At the r2SCAN meta-GGA level, the calcium iron zirconium nitride CaFeZr$_2$N$_4$ (space group #63) shows a ⟨V$_{Bader}$⟩(Ca) of 12.2 Å³, a ⟨V$_{Bader}$⟩(Fe) of 9.3 Å³, a ⟨V$_{Bader}$⟩(Zr) of 11.1 Å³ and a ⟨V$_{Bader}$⟩(N) of 14.2 Å³.